1. tetragonal AlMoRu(110) surface (space group I4mm), film thickness 8.3 Å: HSE06 hybrid DFT average DOS within approximately ±0.2 eV of the Fermi level 0.457 states/eV per atom
2. monoclinic Al₃Ga₂Mg₂ (space group C2/m): DFT-LDA average DOS within approximately ±0.2 eV of the Fermi level 0.295 states/eV per atom